Calculated properties

Formula & Space group & Case & Functional & Remark & Result \\
\hline
delafossite CuRhO2 & R-3m & Mn substituting for Rh, 1 in 7 & PBEsol & doubtful & net spin moment of the cell 4 μB \\
tetragonal BaO$_{2}$ & - & fluorine-for-oxygen substitution, x_F = 10% & PBE & doubtful: the moment doesn't fit the electron count, so bands are partly filled on this k-mesh & net spin moment of the cell 0.840 μB; largest spin moment on one atom 0.481 μB \\
Rb$_{3}$Au$_{3}$Sb$_{2}$ & #166 & platinum-for-gold substitution, on 1 of 12 sublattice sites & HSEsol & - & net spin moment of the cell 1 μB; largest spin moment on one atom 0.267 μB \\
ordered W$_{0.5}$Mo$_{0.5}$S$_{2}$ & #160 & chlorine-for-sulfur substitution (site 3 of 4), on 1 of 16 sublattice sites & PBE+D3(BJ) & doubtful & net spin moment of the cell 0.109 μB; largest spin moment on one atom 0.031 μB \\
HfSiO$_{4}$ & #186 & indium-for-hafnium substitution, x_In = 16.7% & PBE & - & net spin moment of the cell 1 μB; largest spin moment on one atom 0.126 μB \\
LiTaO$_{3}$ & #63 & fluorine-for-oxygen substitution (next to 2 Li and 1 Ta), x_F = 16.7% & PBEsol & doubtful & net spin moment of the cell 0.216 μB; largest spin moment on one atom 0.080 μB \\
ScAlCS & #25 & neutral scandium vacancy, cell size N$_{atoms}$ = 32 & PBE & - & net spin moment of the cell 1 μB; largest spin moment on one atom 0.260 μB \\
In2Ga2SSe3 & P3m1 & Pb substituting for In (next to 1 Ga and 3 S), 12.5% Pb & HSE03 & doubtful & net spin moment of the cell 0.500 μB; largest spin moment on one atom 0.077 μB \\
Li$_{2}$TaNbO$_{6}$ & #146 & titanium-for-tantalum substitution, on 1 of 4 sublattice sites & PBE & - & net spin moment of the cell 0.999 μB; largest spin moment on one atom 0.145 μB \\
V5Si3 & P63/mcm & Mo substituting for V (8-fold site), 1 in 20 & PBEsol & doubtful & net spin moment of the cell 0.224 μB \\
GeSi2N4 & Pm & neutral N vacancy (site 2 of 8), 28-atom cell & RPBE & doubtful: the moment doesn't fit the electron count, so bands are partly filled on this k-mesh & net spin moment of the cell 0.586 μB; largest spin moment on one atom 0.154 μB \\
GeSnSi$_{4}$N$_{8}$ & #1 & aluminum-for-silicon substitution (site 4 of 4), on 1 of 8 sublattice sites & PBEsol & - & net spin moment of the cell 0.999 μB; largest spin moment on one atom 0.102 μB \\
Mg$_{2}$SiGeO$_{6}$ & #146 & indium-for-silicon substitution, on 1 of 4 sublattice sites & PBE & - & net spin moment of the cell 1 μB; largest spin moment on one atom 0.082 μB \\
scheelite-type HfGeO$_{4}$ & - & neutral hafnium vacancy, cell size N$_{atoms}$ = 24 & r2SCAN+D3(BJ) & - & net spin moment of the cell 4 μB; largest spin moment on one atom 0.721 μB \\
ordered Ge$_{0.5}$Si$_{0.5}$O$_{2}$ & #5 & nitrogen-for-oxygen substitution (site 2 of 5), on 1 of 24 sublattice sites & PBEsol & - & net spin moment of the cell 1 μB \\
ZrSiC$_{2}$ & #156 & arsenic-for-carbon substitution (site 2 of 6), on 1 of 24 sublattice sites & HSE06 & doubtful & net spin moment of the cell 1 μB \\